We ran PET-OMat-S (machine-learned potential) on a neutral nickel vacancy defect (next to 4 Co, 4 Ni and 4 Pt) in FeCo2PtNi4 (space group P4mm) (relative to the pure elements, supercell of 32 atoms) and found that its formation energy E_f is 1.39 eV.
We ran PBEsol+DMFT on the (10-10) face of TlCoCl3 (space group P6_3/mmc) (5.9 Å thick film) and found that its max. long-lived d moment (PM state) is 2.872 Bohr magnetons and its maximum instantaneous local moment of a d shell is 2.895 Bohr magnetons.
When iodine replacing sulfur (site 1 of 3) in ordered HfS0.6Se1.4 (space group P3m1) (1/9 substitution) is calculated with rev-vdW-DF2 (remark: doubtful), the total spin moment per cell is 0.439 Bohr magnetons and the largest on-site spin moment is 0.082 Bohr magnetons.
We ran PET-OMAD-S (machine-learned potential) on In6Al4P7NAs2 (space group Pm) and found that its heat of formation is -0.25 eV atom⁻¹.
We ran r²SCAN+SOC on tungsten replacing rhenium (11-fold site) in Re3P4 (space group P-1) (1/15 substitution) and found that its N(E) within ~0.4 eV of EF is 0.385 states/eV per atom.
We ran DFT (r2SCAN) on neutral antisite phosphorus on the beryllium sublattice in SrBe2P2 (space group I4/mmm) (supercell size: 25 atoms) and found that its avg. 1NN radial relaxation around the defect (+ outward, − inward) is 0.076 Å and its largest displacement of a host atom is 0.117 Å.
When CdMg3S3Se (space group Amm2) is calculated with MS2, the electron effective mass m* is 0.23 m₀.
We ran r²SCAN+D3(BJ) on bismuth replacing selenium (site 2 of 4) in SiSe2 (space group P2_1/c) (1/16 substitution) and found that its a is 6.482 Å, its unit cell dimension c is 6.189 Å, its ⟨dNN⟩ (dopant site, 2-fold coordination) is 2.664 Å and its change in average atomic volume is 2.704 %.